{"formula": "B-type Y2O3", "case": "temperature: 300", "xc": "Boltzmann equation in r2SCAN", "avg. lattice thermal conductivity (LTC) at 300 K with the r2SCAN meta-GGA [W/(m·K)]": 4.5, "worst-direction phonon thermal conductivity k_ph at 300 K (Boltzmann transport, r2SCAN) [W/(m·K)]": 3.96, "anisotropy factor κ_lat(max)/κ_lat(min) at T = 300 K from the BTE with the r2SCAN meta-GGA": 1.32, "⟨Γ/ω⟩ (phonon BTE, r2SCAN, 300 K) [%]": 3.7, "ratio of coherence conductivity κ_c to total lattice thermal conductivity κ_L at 300 K (BTE with the r2SCAN functional) [%]": 13, "lab value": "Y2O3 (Ia-3): thermal conductivity = 13.5 W/(m K) (approximate value)"}
{"formula": "hexagonal LuAlCO", "sg": "P63mc", "case": "temperature: 300", "xc": "Boltzmann equation in r2SCAN", "avg. lattice thermal conductivity (LTC) at 300 K with the r2SCAN meta-GGA [W/(m·K)]": 21.8}